Computed values

[WC] Cu2CN2 [I4/mmm], -0.75% biaxial strain in the (100) plane: E_strain = 0.868 meV atom⁻¹, direction-averaged in-plane stress σip (positive for tension) = -1.300 GPa
[LDA] trigonal HgZnSe2 [No. 156], (10-10)-plane biaxial strain: -1.6%: E_strain = 3.641 meV atom⁻¹, direction-averaged in-plane stress σip (positive for tension) = -1.485 GPa